Relaxed structures from a DFT study of these cases:
- interstitial N in ZrAl (Cmcm)
- interstitial N next to a vacancy of Zr in ZrAl (Cmcm)
- off-center N on Al's site in ZrAl (Cmcm)
- interstitial N next to a vacancy of Al in ZrAl (Cmcm)

They can include metastable forms and reference structures, such as a clean host or a free molecule. Learned potentials proposed many of the starting structures, and made any amorphous part.

A periodic cell (Al96NZr95), relaxed in r2SCAN:
192
Lattice="0 0 -17.0987 10.111 -10.9044 -8.5494 -10.111 -10.9044 8.5494" pbc="T T T"
Zr 6.701 -12.658 -22.456
Al 8.378 -10.14 -22.439
Zr 5.055 -14.611 -20.307
Al 5.056 -11.677 -20.299
Al 8.391 -11.689 -20.326
Zr 6.726 -9.166 -20.29
Zr 1.694 -18.096 -18.165
Al 3.373 -15.57 -18.173
Zr 3.365 -12.641 -18.168
Zr 6.742 -12.638 -18.162
Al 1.694 -10.127 -18.173
Al 5.037 -10.135 -18.162
Al 8.466 -10.134 -18.192
Zr 1.693 -7.183 -18.162
Zr 5.061 -7.206 -18.18
Al 3.405 -4.668 -18.158
Zr -0.016 -9.171 -16.063
Zr 6.758 -9.174 -16.055
Zr 0.043 -20.112 -15.969
Al 0.001 -17.143 -16.032
Al 3.37 -17.095 -16.034
Zr 1.677 -14.613 -16.035
Zr 5.065 -14.615 -16.034
Al 1.675 -11.678 -16.032
Al 5.056 -11.681 -16.028
Al 8.467 -11.688 -16.048
Zr 3.366 -9.176 -16.011
Al 0.002 -6.225 -16.031
Al 3.408 -6.226 -16.043
Zr 1.73 -3.696 -16.021
Zr -1.681 -18.106 -13.901
Zr 1.705 -18.083 -13.894
Al -3.369 -15.584 -13.892
Al -0.002 -15.589 -13.893
Al 3.373 -15.559 -13.896
Zr -0.022 -12.651 -13.905
Zr 6.759 -12.651 -13.904
Zr -3.359 -12.644 -13.868
Zr 3.366 -12.623 -13.887
Al -1.663 -10.134 -13.896
Al 1.638 -10.128 -13.892
Al 5.093 -10.136 -13.896
Al 8.411 -10.137 -13.888
Zr -1.686 -7.185 -13.894
Zr 1.694 -7.195 -13.905
Zr 5.053 -7.217 -13.883
Al 3.39 -4.752 -13.904
Al -3.374 -4.683 -13.889
Al 0.015 -4.671 -13.904
Zr 0.075 -1.707 -13.852
Zr 0.053 -20.134 -11.816
Al -0.002 -17.151 -11.754
Al -3.364 -17.139 -11.77
Al 3.376 -17.092 -11.756
Zr -5.058 -14.608 -11.758
Zr -1.681 -14.616 -11.75
Zr 1.681 -14.622 -11.754
Zr 5.058 -14.61 -11.753
Al -5.071 -11.662 -11.767
Al 1.661 -11.684 -11.756
Al 5.08 -11.681 -11.759
Zr -3.371 -9.16 -11.782
Zr 3.372 -9.179 -11.78
Al 0.009 -6.229 -11.759
Zr -1.668 -3.714 -11.771
Zr 1.706 -3.706 -11.786
Al -1.684 -11.675 -11.741
Al 8.427 -11.684 -11.735
Zr -0.019 -9.174 -11.716
Zr 6.75 -9.168 -11.731
Al -3.365 -6.225 -11.749
Al 3.364 -6.233 -11.747
Zr -6.74 -12.638 -9.661
Zr 0.037 -1.734 -9.691
Zr -1.691 -18.106 -9.619
Zr 1.692 -18.087 -9.609
Al -3.374 -15.624 -9.646
Al -0.002 -15.58 -9.612
Al 3.377 -15.576 -9.611
Zr -3.411 -12.627 -9.584
Zr -0.007 -12.633 -9.601
Zr 3.382 -12.647 -9.639
Zr 6.741 -12.64 -9.598
Al -5.061 -10.159 -9.611
Al -8.415 -10.138 -9.616
Al -1.755 -10.133 -9.594
Al 1.713 -10.135 -9.618
Al 5.039 -10.13 -9.622
Al 8.458 -10.133 -9.594
Zr -5.063 -7.191 -9.617
Zr -1.684 -7.197 -9.605
Zr 1.684 -7.197 -9.613
Zr 5.051 -7.19 -9.617
Al -3.363 -4.677 -9.624
Al 0.011 -4.675 -9.625
Al 3.363 -4.67 -9.621
Zr -6.731 -9.083 -7.57
Zr -0.02 -20.052 -7.462
Al -3.388 -17.115 -7.48
Al -0.011 -17.12 -7.482
Al 3.381 -17.135 -7.474
Zr -1.738 -14.591 -7.467
Zr 1.708 -14.615 -7.479
Zr 5.055 -14.615 -7.477
Zr -4.99 -14.533 -7.471
N -3.373 -12.98 -7.464
Al -8.401 -11.697 -7.453
Al -1.705 -11.743 -7.465
Al 1.727 -11.678 -7.485
Al 5.036 -11.673 -7.487
Al 8.44 -11.694 -7.456
Zr 0.002 -9.183 -7.493
Zr 3.373 -9.155 -7.476
Zr 6.737 -9.17 -7.494
Al -3.378 -6.231 -7.482
Al 0.004 -6.231 -7.478
Al 3.37 -6.221 -7.483
Zr -1.682 -3.722 -7.483
Zr 1.681 -3.713 -7.473
Zr -3.447 -9.177 -7.44
Al -6.787 -12.939 -5.413
Zr -3.475 -12.586 -5.357
Zr 0.012 -12.648 -5.357
Al -5.268 -10.18 -5.378
Al -1.692 -10.144 -5.359
Al 1.696 -10.136 -5.35
Zr -5.077 -7.192 -5.355
Zr -1.7 -7.21 -5.354
Zr -1.688 -18.096 -5.342
Zr 1.676 -18.089 -5.344
Al -3.399 -15.618 -5.316
Al 0.006 -15.583 -5.347
Al 3.373 -15.585 -5.342
Zr 3.389 -12.648 -5.336
Al -8.253 -10.126 -5.34
Al 5.059 -10.129 -5.344
Zr 1.69 -7.199 -5.346
Zr 5.051 -7.192 -5.346
Al -3.371 -4.686 -5.339
Al 0.002 -4.687 -5.337
Al 3.368 -4.675 -5.341
Zr -0.015 -1.746 -5.317
Zr -3.449 -9.232 -3.261
Zr -0.005 -20.071 -3.21
Al -3.377 -17.134 -3.196
Al -0.006 -17.131 -3.202
Al 3.371 -17.128 -3.208
Zr -5.088 -14.605 -3.229
Zr -1.697 -14.616 -3.226
Zr 1.684 -14.622 -3.207
Al -8.224 -11.693 -3.226
Al -5.304 -11.685 -3.234
Al -1.668 -11.686 -3.236
Al 1.688 -11.683 -3.211
Zr -0.004 -9.18 -3.216
Zr 3.374 -9.163 -3.211
Al -3.38 -6.251 -3.21
Al 0.001 -6.235 -3.207
Al 3.374 -6.221 -3.203
Zr -1.681 -3.718 -3.195
Zr 1.695 -3.712 -3.192
Zr -6.745 -9.066 -3.096
Zr -3.424 -12.633 -1.154
Zr -1.693 -18.098 -1.06
Al -3.38 -15.572 -1.076
Al -0.009 -15.583 -1.073
Zr -0.008 -12.637 -1.077
Al -8.458 -10.134 -1.053
Al -1.733 -10.13 -1.098
Zr -5.062 -7.194 -1.067
Zr -1.685 -7.193 -1.073
Al -3.373 -4.683 -1.071
Al 0.002 -4.678 -1.058
Zr 0.036 -1.745 -1.052
Al -5.042 -10.135 -1.049
Zr -6.747 -12.636 -0.94
Al -1.731 -11.686 1.042
Al -3.375 -17.128 1.068
Zr -5.057 -14.615 1.073
Zr -1.69 -14.622 1.063
Al -8.501 -11.671 1.085
Al -4.989 -11.672 1.083
Zr -6.75 -9.183 1.061
Zr -3.356 -9.147 1.086
Al -3.375 -6.222 1.066
Zr -1.692 -3.72 1.077
Zr -6.744 -12.629 3.18
Al -8.436 -10.125 3.207
Al -5.059 -10.123 3.2
Zr -5.046 -7.188 3.212
Al -8.421 -11.675 5.338
Zr -6.741 -9.16 5.336

A periodic cell (Al96NZr95), relaxed in r2SCAN:
192
Lattice="0 0 -17.0987 10.111 -10.9044 -8.5494 -10.111 -10.9044 8.5494" pbc="T T T"
Zr 6.712 -12.634 -22.442
Al 8.42 -10.07 -22.442
Zr 5.057 -14.608 -20.311
Al 5.025 -11.674 -20.306
Al 8.461 -11.681 -20.348
Zr 6.734 -9.179 -20.301
Zr 1.692 -18.108 -18.182
Al 3.368 -15.579 -18.177
Zr 3.366 -12.646 -18.152
Zr 6.756 -12.629 -18.203
Al 1.694 -10.129 -18.164
Al 5.044 -10.131 -18.167
Al 8.461 -10.14 -18.194
Zr 1.684 -7.195 -18.17
Zr 5.058 -7.187 -18.166
Al 3.365 -4.675 -18.168
Al 0.021 -17.099 -16.062
Zr 1.68 -14.595 -16.051
Al 8.454 -11.692 -16.056
Zr 6.762 -9.175 -16.055
Zr 0.069 -20.126 -15.995
Al 3.325 -17.109 -16.026
Zr 5.046 -14.631 -16.027
Al 1.671 -11.675 -16.027
Al 5.08 -11.69 -16.034
Zr -0.013 -9.166 -16.05
Zr 3.375 -9.182 -16.014
Al 0.011 -6.219 -16.031
Al 3.367 -6.241 -16.043
Zr 1.71 -3.693 -16.012
N -0.023 -19.732 -13.893
Zr 1.625 -18.194 -13.893
Zr -1.64 -18.112 -13.893
Al -3.364 -15.597 -13.893
Al 0.027 -15.605 -13.893
Al 3.326 -15.577 -13.893
Zr -3.338 -12.658 -13.893
Zr 6.763 -12.656 -13.893
Zr -0.018 -12.65 -13.893
Zr 3.373 -12.626 -13.893
Al -1.67 -10.134 -13.893
Al 1.653 -10.131 -13.893
Al 5.097 -10.139 -13.893
Al 8.419 -10.142 -13.893
Zr -1.681 -7.178 -13.893
Zr 1.684 -7.205 -13.893
Zr 5.058 -7.207 -13.893
Al 3.38 -4.774 -13.893
Al -3.37 -4.672 -13.893
Al 0.024 -4.663 -13.893
Zr 0.162 -1.694 -13.893
Zr 0.069 -20.126 -11.791
Al -3.376 -17.139 -11.762
Al 3.325 -17.109 -11.76
Zr -5.05 -14.621 -11.76
Zr -1.682 -14.62 -11.759
Zr 5.046 -14.631 -11.758
Al -4.991 -11.674 -11.777
Al 1.671 -11.675 -11.759
Al 5.08 -11.69 -11.751
Zr 3.375 -9.182 -11.771
Zr -3.349 -9.147 -11.764
Al 0.011 -6.219 -11.755
Zr -1.664 -3.703 -11.775
Zr 1.71 -3.693 -11.773
Al 0.021 -17.099 -11.724
Zr 1.68 -14.595 -11.735
Al -1.706 -11.683 -11.731
Al 8.454 -11.692 -11.729
Zr -0.013 -9.166 -11.736
Zr 6.762 -9.175 -11.73
Al -3.368 -6.216 -11.749
Al 3.367 -6.241 -11.742
Zr -6.735 -12.649 -9.746
Zr 0.065 -1.731 -9.68
Zr -1.69 -18.104 -9.631
Zr 1.692 -18.108 -9.604
Al -3.362 -15.582 -9.618
Al -0.011 -15.573 -9.601
Al 3.368 -15.579 -9.608
Zr -3.412 -12.637 -9.553
Zr 0.003 -12.635 -9.605
Zr 3.366 -12.646 -9.633
Zr 6.756 -12.629 -9.583
Al -8.403 -10.155 -9.64
Al -5.045 -10.144 -9.642
Al -1.713 -10.134 -9.595
Al 1.694 -10.129 -9.622
Al 5.044 -10.131 -9.618
Al 8.461 -10.14 -9.591
Zr -5.07 -7.19 -9.609
Zr -1.682 -7.192 -9.611
Zr 1.684 -7.195 -9.615
Zr 5.058 -7.187 -9.619
Al -3.366 -4.673 -9.618
Al 0.008 -4.67 -9.626
Al 3.365 -4.675 -9.618
Zr -6.728 -9.086 -7.592
Zr -0.01 -20.061 -7.477
Al -3.369 -17.136 -7.482
Al -0.008 -17.13 -7.483
Al 3.376 -17.133 -7.473
Zr -5.062 -14.628 -7.477
Zr -1.701 -14.617 -7.461
Zr 1.686 -14.614 -7.474
Zr 5.057 -14.608 -7.475
Al -5.257 -11.703 -7.451
Al -1.674 -11.691 -7.453
Al 1.703 -11.676 -7.484
Al 5.025 -11.674 -7.48
Zr -3.423 -9.218 -7.459
Zr 0.006 -9.17 -7.481
Zr 3.361 -9.155 -7.483
Zr 6.734 -9.179 -7.485
Al -3.375 -6.247 -7.473
Al 0.001 -6.228 -7.482
Al 3.368 -6.221 -7.483
Zr -1.682 -3.722 -7.482
Zr 1.68 -3.712 -7.478
Al -8.174 -11.653 -7.422
Al 8.461 -11.681 -7.438
Zr -1.683 -18.098 -5.343
Zr 1.676 -18.09 -5.343
Al -3.384 -15.585 -5.343
Al 0 -15.589 -5.343
Al 3.373 -15.585 -5.343
Al -6.701 -13.003 -5.343
Zr 0.038 -12.653 -5.343
Zr -3.474 -12.618 -5.343
Zr 3.365 -12.649 -5.343
Al -5.113 -10.105 -5.343
Al -1.674 -10.14 -5.343
Al 1.692 -10.13 -5.343
Al 5.023 -10.133 -5.343
Zr -5.118 -7.204 -5.343
Zr -1.679 -7.201 -5.343
Zr 1.689 -7.19 -5.343
Zr 5.031 -7.197 -5.343
Al -3.376 -4.692 -5.343
Al 0.002 -4.689 -5.343
Al 3.364 -4.67 -5.343
Zr -0.022 -1.757 -5.343
Al -8.174 -11.653 -3.265
Zr -0.01 -20.061 -3.21
Al -3.369 -17.136 -3.205
Al -0.008 -17.13 -3.204
Al 3.376 -17.133 -3.213
Zr -5.062 -14.628 -3.21
Zr -1.701 -14.617 -3.226
Zr 1.686 -14.614 -3.213
Al -5.257 -11.703 -3.235
Al -1.674 -11.691 -3.233
Al 1.703 -11.676 -3.203
Zr -3.423 -9.218 -3.227
Zr 0.006 -9.17 -3.206
Zr 3.361 -9.155 -3.203
Al -3.375 -6.247 -3.213
Al 0.001 -6.228 -3.205
Al 3.368 -6.221 -3.203
Zr -1.682 -3.722 -3.205
Zr 1.68 -3.712 -3.209
Zr -6.728 -9.086 -3.095
Zr -1.69 -18.104 -1.056
Al -3.362 -15.582 -1.069
Al -0.011 -15.573 -1.085
Zr -3.412 -12.637 -1.134
Zr 0.003 -12.635 -1.081
Al -1.713 -10.134 -1.092
Zr -5.07 -7.19 -1.078
Zr -1.682 -7.192 -1.076
Al -3.366 -4.673 -1.069
Al 0.008 -4.67 -1.061
Al -8.403 -10.155 -1.046
Al -5.045 -10.144 -1.045
Zr 0.065 -1.731 -1.007
Zr -6.735 -12.649 -0.941
Al -1.706 -11.683 1.045
Al -3.376 -17.139 1.075
Zr -5.05 -14.621 1.074
Zr -1.682 -14.62 1.072
Al -8.473 -11.675 1.094
Al -4.991 -11.674 1.09
Zr -6.735 -9.183 1.076
Zr -3.349 -9.147 1.077
Al -3.368 -6.216 1.062
Zr -1.664 -3.703 1.088
Zr -6.732 -12.622 3.206
Al -8.443 -10.124 3.206
Al -5.026 -10.123 3.206
Zr -5.04 -7.184 3.206
Al -8.473 -11.675 5.318
Zr -6.735 -9.183 5.336

A periodic cell (Al96NZr95), relaxed in r2SCAN:
192
Lattice="0 0 -17.0987 10.111 -10.9044 -8.5494 -10.111 -10.9044 8.5494" pbc="T T T"
Zr 6.712 -12.65 -22.442
Al 8.391 -10.14 -22.442
Zr 5.057 -14.616 -20.306
Al 5.047 -11.674 -20.299
Al 8.391 -11.684 -20.321
Zr 6.728 -9.16 -20.3
Zr 1.678 -18.098 -18.167
Al 3.37 -15.568 -18.184
Zr 3.37 -12.636 -18.162
Zr 6.735 -12.647 -18.166
Al 1.693 -10.126 -18.162
Al 5.047 -10.126 -18.162
Al 8.442 -10.135 -18.185
Zr 1.685 -7.18 -18.162
Zr 5.056 -7.18 -18.162
Al 3.37 -4.675 -18.17
Al 3.37 -17.069 -16.062
Zr 1.679 -3.726 -16.054
Zr 0.024 -20.118 -16.009
Al 0.005 -17.152 -16.02
Zr 1.679 -14.611 -16.04
Zr 5.062 -14.611 -16.04
Al 1.679 -11.677 -16.027
Al 5.062 -11.677 -16.027
Al 8.449 -11.687 -16.049
Zr -0.013 -9.168 -16.043
Zr 3.37 -9.169 -16.013
Zr 6.754 -9.168 -16.043
Al 0.002 -6.225 -16.029
Al 3.37 -6.221 -16.027
Zr -1.707 -18.103 -13.893
Zr 1.76 -18.138 -13.893
Al -3.378 -15.588 -13.893
Al 0.025 -15.602 -13.893
Al 3.37 -15.584 -13.893
Zr -3.351 -12.658 -13.893
Zr -0.015 -12.647 -13.893
Zr 3.37 -12.634 -13.893
Zr 6.756 -12.647 -13.893
Al -1.68 -10.139 -13.893
Al 1.66 -10.132 -13.893
Al 5.081 -10.132 -13.893
Al 8.421 -10.139 -13.893
Zr -1.683 -7.189 -13.893
Zr 1.687 -7.2 -13.893
Zr 5.054 -7.2 -13.893
Al -3.377 -4.683 -13.893
Al 0.033 -4.667 -13.893
Al 3.37 -4.677 -13.893
Zr 0.01 -1.713 -13.893
Zr 0.024 -20.118 -11.776
Al 0.005 -17.152 -11.765
Al -3.371 -17.13 -11.754
Zr -5.051 -14.619 -11.754
Zr -1.678 -14.627 -11.768
Al -5.008 -11.677 -11.768
Al 1.679 -11.677 -11.759
Al 5.062 -11.677 -11.759
Zr -3.359 -9.157 -11.76
Zr 3.37 -9.169 -11.772
Al -3.365 -6.224 -11.756
Al 0.002 -6.225 -11.756
Al 3.37 -6.221 -11.759
Zr -1.671 -3.712 -11.77
Al 3.37 -17.069 -11.723
Zr 1.679 -14.611 -11.745
Zr 5.062 -14.611 -11.745
Al -1.708 -11.687 -11.736
Al 8.449 -11.687 -11.736
Zr -0.013 -9.168 -11.742
Zr 6.754 -9.168 -11.742
Zr 1.679 -3.726 -11.732
Zr -6.741 -12.64 -9.708
Zr 0.035 -1.729 -9.682
Zr -1.685 -18.099 -9.621
Zr 1.678 -18.098 -9.618
Al -3.35 -15.579 -9.623
Al -0.013 -15.588 -9.618
Al 3.37 -15.568 -9.601
Zr -3.405 -12.633 -9.554
Zr 0.006 -12.647 -9.62
Zr 3.37 -12.636 -9.624
Zr 6.735 -12.647 -9.62
Al -8.446 -10.15 -9.62
Al -5.035 -10.15 -9.62
Al -1.702 -10.135 -9.601
Al 1.693 -10.126 -9.624
Al 5.047 -10.126 -9.624
Al 8.442 -10.135 -9.601
Zr -5.048 -7.194 -9.618
Zr -1.685 -7.194 -9.615
Zr 1.685 -7.18 -9.624
Zr 5.056 -7.18 -9.624
Al -3.357 -4.683 -9.619
Al -0.021 -4.675 -9.613
Al 3.37 -4.675 -9.616
Zr -0.012 -20.061 -7.476
Al -3.372 -17.129 -7.48
Al -0.005 -17.129 -7.48
Al 3.37 -17.138 -7.48
Zr -5.049 -14.63 -7.504
Zr -1.699 -14.617 -7.466
Zr 1.684 -14.616 -7.479
Zr 5.057 -14.616 -7.479
Al -1.65 -11.684 -7.464
Al 1.694 -11.674 -7.486
Al 5.047 -11.674 -7.486
Al 8.391 -11.684 -7.464
Zr -3.394 -9.214 -7.46
Zr 0.013 -9.16 -7.485
Zr 3.37 -9.164 -7.482
Zr 6.728 -9.16 -7.485
Zr -6.741 -9.103 -7.547
Al -3.375 -6.247 -7.471
Al 0.001 -6.225 -7.482
Al 3.37 -6.225 -7.481
Zr -1.693 -3.722 -7.468
Zr 1.681 -3.715 -7.482
Al -8.228 -11.712 -7.43
Al -5.254 -11.712 -7.43
Zr -1.687 -18.094 -5.343
Zr 1.683 -18.093 -5.343
Al -3.403 -15.571 -5.343
Al 0.007 -15.588 -5.343
Al 3.37 -15.584 -5.343
Zr -3.38 -12.617 -5.343
Zr 0.029 -12.65 -5.343
Zr 3.37 -12.644 -5.343
Al -8.384 -10.102 -5.343
Al -5.097 -10.102 -5.343
Al -1.651 -10.14 -5.343
Al 1.697 -10.129 -5.343
Al 5.044 -10.129 -5.343
N -6.741 -8.924 -5.343
Zr -5.13 -7.233 -5.343
Zr -1.663 -7.199 -5.343
Zr 1.681 -7.188 -5.343
Zr 5.06 -7.188 -5.343
Al -3.395 -4.697 -5.343
Al 0.008 -4.684 -5.343
Al 3.37 -4.672 -5.343
Zr -0.019 -1.753 -5.343
Al -8.228 -11.712 -3.257
Al -5.254 -11.712 -3.257
Zr -0.012 -20.061 -3.21
Al -3.372 -17.129 -3.207
Al -0.005 -17.129 -3.207
Al 3.37 -17.138 -3.207
Zr -5.049 -14.63 -3.182
Zr -1.699 -14.617 -3.221
Zr 1.684 -14.616 -3.207
Al -1.65 -11.684 -3.222
Al 1.694 -11.674 -3.201
Zr -3.394 -9.214 -3.227
Zr 0.013 -9.16 -3.201
Zr 3.37 -9.164 -3.204
Al -3.375 -6.247 -3.216
Al 0.001 -6.225 -3.205
Al 3.37 -6.225 -3.206
Zr -1.693 -3.722 -3.219
Zr 1.681 -3.715 -3.205
Zr -6.741 -9.103 -3.14
Zr -1.685 -18.099 -1.065
Al -3.35 -15.579 -1.064
Al -0.013 -15.588 -1.069
Zr -3.405 -12.633 -1.132
Zr 0.006 -12.647 -1.067
Al -8.446 -10.15 -1.066
Al -5.035 -10.15 -1.066
Al -1.702 -10.135 -1.086
Zr -5.048 -7.194 -1.069
Zr -1.685 -7.194 -1.072
Al -3.357 -4.683 -1.068
Al -0.021 -4.675 -1.074
Zr -6.741 -12.64 -0.979
Zr 0.035 -1.729 -1.005
Al -1.708 -11.687 1.05
Al -3.371 -17.13 1.068
Zr -5.051 -14.619 1.068
Zr -1.678 -14.627 1.081
Al -8.473 -11.677 1.081
Al -5.008 -11.677 1.081
Zr -6.741 -9.184 1.062
Zr -3.359 -9.157 1.073
Al -3.365 -6.224 1.069
Zr -1.671 -3.712 1.083
Zr -6.741 -12.624 3.206
Al -8.436 -10.126 3.206
Al -5.045 -10.126 3.206
Zr -5.053 -7.189 3.206
Al -8.473 -11.677 5.331
Zr -6.741 -9.184 5.35

A periodic cell (Al95NZr96), relaxed in r2SCAN:
192
Lattice="0 0 -17.0987 10.111 -10.9044 -8.5494 -10.111 -10.9044 8.5494" pbc="T T T"
Zr 6.712 -12.646 -22.442
Al 8.425 -10.134 -22.442
Zr 5.041 -14.612 -20.304
Al 5.051 -11.674 -20.301
Al 8.412 -11.682 -20.309
Zr 6.738 -9.167 -20.305
Zr 1.691 -18.092 -18.165
Al 3.371 -15.582 -18.164
Zr 3.37 -12.645 -18.166
Zr 6.739 -12.638 -18.163
Al 1.684 -10.129 -18.165
Al 5.051 -10.13 -18.163
Al 8.429 -10.13 -18.168
Zr 1.695 -7.193 -18.184
Zr 5.06 -7.199 -18.179
Al 3.399 -4.692 -18.17
Zr 0 -20.069 -16.027
Al 0.002 -17.13 -16.031
Al 3.372 -17.127 -16.027
Zr 1.686 -14.616 -16.025
Zr 5.059 -14.617 -16.026
Al 1.684 -11.676 -16.031
Al 5.051 -11.674 -16.027
Al 8.427 -11.681 -16.031
Zr 0.004 -9.157 -16.022
Zr 3.368 -9.155 -16.024
Zr 6.743 -9.167 -16.029
Al 0.04 -6.219 -16.021
Al 3.395 -6.204 -16.022
Zr 1.716 -3.739 -16.002
Zr -1.679 -18.095 -13.893
Zr 1.685 -18.096 -13.893
Al -3.357 -15.582 -13.893
Al -0.005 -15.58 -13.893
Al 3.373 -15.581 -13.893
Zr -3.369 -12.642 -13.893
Zr -0.002 -12.637 -13.893
Zr 3.367 -12.639 -13.893
Zr 6.739 -12.643 -13.893
Al -1.689 -10.126 -13.893
Al 1.687 -10.129 -13.893
Al 5.055 -10.117 -13.893
Al 8.427 -10.138 -13.893
Zr -1.68 -7.178 -13.893
Zr 1.727 -7.19 -13.893
Zr 5.046 -7.158 -13.893
Al -3.395 -4.68 -13.893
Al -0.016 -4.614 -13.893
N 1.646 -3.361 -13.893
Zr 0.031 -1.751 -13.893
Zr 0 -20.069 -11.758
Al -3.361 -17.13 -11.757
Al 0.002 -17.13 -11.755
Al 3.372 -17.127 -11.759
Zr -5.051 -14.619 -11.762
Zr 1.686 -14.616 -11.76
Zr 5.059 -14.617 -11.759
Al -5.052 -11.68 -11.755
Al 1.684 -11.676 -11.754
Al 5.051 -11.674 -11.759
Al 8.427 -11.681 -11.755
Zr -3.373 -9.162 -11.759
Zr 0.004 -9.157 -11.764
Zr 3.368 -9.155 -11.761
Zr 6.743 -9.167 -11.757
Al -3.387 -6.224 -11.759
Al 0.04 -6.219 -11.765
Al 3.395 -6.204 -11.763
Zr 1.716 -3.739 -11.784
Zr -1.683 -14.618 -11.746
Al -1.691 -11.676 -11.749
Zr -1.69 -3.72 -11.749
Zr -1.682 -18.093 -9.615
Zr 1.691 -18.092 -9.62
Al -3.382 -15.587 -9.616
Al 0.011 -15.582 -9.619
Al 3.371 -15.582 -9.622
Zr -6.737 -12.656 -9.621
Zr -3.382 -12.646 -9.602
Zr -0.002 -12.641 -9.611
Zr 3.37 -12.645 -9.62
Zr 6.739 -12.638 -9.622
Al -8.429 -10.124 -9.63
Al -5.059 -10.14 -9.616
Al -1.69 -10.125 -9.615
Al 1.684 -10.129 -9.621
Al 5.051 -10.13 -9.622
Al 8.429 -10.13 -9.617
Zr -5.061 -7.197 -9.614
Zr -1.676 -7.178 -9.638
Zr 1.695 -7.193 -9.602
Zr 5.06 -7.199 -9.607
Al -3.38 -4.677 -9.62
Al 0.009 -4.679 -9.623
Al 3.399 -4.692 -9.616
Zr -0.006 -1.741 -9.626
Zr 0 -20.071 -7.475
Al -3.372 -17.135 -7.475
Al 0.008 -17.128 -7.483
Al 3.372 -17.131 -7.482
Zr -5.046 -14.642 -7.468
Zr -1.685 -14.614 -7.502
Zr 1.695 -14.617 -7.478
Zr 5.041 -14.612 -7.482
Al -5.093 -11.698 -7.471
Al -1.69 -11.68 -7.472
Al 1.691 -11.677 -7.482
Al 5.051 -11.674 -7.485
Al 8.412 -11.682 -7.476
Al -8.415 -11.637 -7.512
Zr -6.741 -9.152 -7.491
Zr -3.385 -9.178 -7.474
Zr -0.001 -9.17 -7.478
Zr 3.37 -9.164 -7.486
Zr 6.738 -9.167 -7.481
Al -3.363 -6.232 -7.486
Al -0.007 -6.229 -7.481
Al 3.378 -6.229 -7.472
Zr -1.682 -3.716 -7.49
Zr 1.69 -3.721 -7.484
Zr -1.667 -18.108 -5.343
Zr 1.685 -18.096 -5.343
Al -3.309 -15.589 -5.343
Al -0.002 -15.578 -5.343
Al 3.37 -15.586 -5.343
Zr -6.825 -12.734 -5.343
Zr -3.408 -12.675 -5.343
Zr 0.014 -12.638 -5.343
Zr 3.376 -12.642 -5.343
Al -8.412 -10.148 -5.343
Al -5.094 -10.148 -5.343
Al -1.691 -10.137 -5.343
Al 1.694 -10.129 -5.343
Al 5.046 -10.128 -5.343
Zr -5.052 -7.192 -5.343
Zr -1.69 -7.197 -5.343
Zr 1.681 -7.19 -5.343
Zr 5.066 -7.191 -5.343
Al -3.361 -4.681 -5.343
Al -0.002 -4.679 -5.343
Al 3.37 -4.679 -5.343
Zr 0.001 -1.741 -5.343
Zr 0 -20.071 -3.212
Al -3.372 -17.135 -3.211
Al 0.008 -17.128 -3.204
Al 3.372 -17.131 -3.205
Zr -5.046 -14.642 -3.218
Zr -1.685 -14.614 -3.185
Zr 1.695 -14.617 -3.209
Al -5.093 -11.698 -3.215
Al -1.69 -11.68 -3.215
Al 1.691 -11.677 -3.205
Al -8.415 -11.637 -3.175
Zr -6.741 -9.152 -3.195
Zr -3.385 -9.178 -3.213
Zr -0.001 -9.17 -3.209
Zr 3.37 -9.164 -3.201
Al -3.363 -6.232 -3.201
Al -0.007 -6.229 -3.206
Al 3.378 -6.229 -3.214
Zr -1.682 -3.716 -3.197
Zr 1.69 -3.721 -3.202
Zr -1.682 -18.093 -1.072
Al -3.382 -15.587 -1.071
Al 0.011 -15.582 -1.067
Zr -6.737 -12.656 -1.065
Zr -3.382 -12.646 -1.084
Zr -0.002 -12.641 -1.075
Al -8.429 -10.124 -1.056
Al -5.059 -10.14 -1.07
Al -1.69 -10.125 -1.072
Zr -5.061 -7.197 -1.073
Al -3.38 -4.677 -1.067
Al 0.009 -4.679 -1.064
Zr -0.006 -1.741 -1.06
Zr -1.676 -7.178 -1.048
Al -3.361 -17.13 1.071
Zr -5.051 -14.619 1.076
Zr -1.683 -14.618 1.06
Al -8.428 -11.685 1.067
Al -5.052 -11.68 1.068
Al -1.691 -11.676 1.063
Zr -6.739 -9.168 1.071
Zr -3.373 -9.162 1.072
Al -3.387 -6.224 1.073
Zr -1.69 -3.72 1.062
Zr -6.74 -12.644 3.206
Al -8.423 -10.135 3.206
Al -5.057 -10.134 3.206
Zr -5.061 -7.197 3.206
Al -8.428 -11.685 5.345
Zr -6.739 -9.168 5.341
